With vdW-DF3-opt2, we obtain for Sr2SnPbBr8 [C2/m] (remark: doubtful: it includes the strain energy of another functional's geometry) a heat of formation of -1.74 eV atom⁻¹. Calculations on MoWPt8 [P4/m] with r2SCAN yield a heat of formation of -0.28 eV atom⁻¹. Calculations on Ag2CO3 [P21/m] with SevenNet-0 (machine-learned potential) yield a heat of formation of -0.80 eV atom⁻¹. When Ag2CO3 (P21/m) is measured, the formation enthalpy is -506.14 kJ/mol (298 K). Calculations on NaFeS3 [R-3] with PBEsol yield a heat of formation of -0.53 eV atom⁻¹.